First-principles data

formula	case	method	remark	transition level above valence band of 4H-SiC (0/-1) [eV]	transition level below conduction band of 4H-SiC (0/-1) [eV]	transition level above valence band of amorphous SiO2 (0/-1) [eV]	transition level below conduction band of amorphous SiO2 (0/-1) [eV]
interstitial C near the interface of SiO$_2$ on the polar faces of 4H-SiC	interface 1 of 4H-SiC(0001) (Si face) with SiO$_2$, 0.5 Å into the 4H-SiC, 2 C + 1 Si neighbours bonded for q = +2, 1 C + 3 Si for q = -2	HSE06 hybrid DFT	one site in one model; a lower state of another sort isn't counted; this method missed its lab check	2.38	0.76	4.55	2.92